{"formula": "La3Ir9Pb2B4", "sg": "C2/m", "case": "no spin", "xc": "r2SCAN meta-GGA", "B_0 [GPa]": 170}